{"compound": "Σ5 (310)[001] symmetric tilt GB in CsCl-type NiAl with W on Al sites", "system": "with 1.29 solute atoms per square nanometre", "method": "RPBE", "remark": "not checked against measurements", "E_seg at the most stable site vs. the same site type in bulk NiAl (negative if bound) [eV]": -0.30}